Computed values

1. Mg2CdZnSe4 [I-42m], (100) surface, 8.9 Å film: GGA-PBEsol IP 5.9 eV
2. Fe4RhPd4 [I4/mmm]: PET-OMat-S (machine-learned potential) (remark: without LO-TO splitting) ω<sub>max</sub>(Γ) 230 cm-1
3. orthorhombic Cr1 La1 S3 [No. 62]: GGA-PBEsol net magnetic moment μ 0.6 μB/atom
4. Sc6FeZn5 [Immm]: MACE-MPA-0 (machine-learned potential) bulk modulus B 67 GPa